Task: estimate the rVV10 result for HfZrSn2Se8 in P-1 (remark: doubtful: it relaxed to a cell whose proportions differ from the given one's by over 8%).
Answer: enthalpy of formation -0.7 eV/atom

Q: What does rVV10 give for the point defect Ag(Zr) in ZrS3 in P2_1/m, No. 11 (25% Ag)?
A: The computed energy of the lowest unoccupied state relative to the highest occupied state is 0.000 eV.

Task: estimate the r²SCAN+SOC result for the point defect Pb(Al) in hcp Al in P6_3/mmc, No. 194 (1 in 48).
Answer: density of electronic states g(E) within roughly 0.4 eV on either side of the Fermi level 0.410 states/eV per atom

Q: What does r2SCAN give for the (001) surface of TlThTe2Br in P2_1/m, No. 11 (9.1 Å film)?
A: The VBM depth below vacuum is 6.1 eV.

Q: What does MS0 give for the (010) surface of Ag2AsSe3 in Imm2, No. 44 (12.0 Å film)?
A: The computed electronic band gap is 0.0 eV.

Task: estimate the PET-OMAD-S (machine-learned potential) result for AlAgPdHf in F-43m, No. 216 (remark: without LO-TO splitting).
Answer: top zone-centre optical mode 227 cm-1

Q: What does LDA+U give for Ag3RhLa4 in Pmm2, No. 25?
A: The density of electronic states g(E) within roughly 0.4 eV on either side of the Fermi level is 0.922 states/eV per atom.

Task: estimate the r2SCAN result for Pt2WSi3 in Pmc2_1, No. 26.
Answer: volume 15 Å3/atom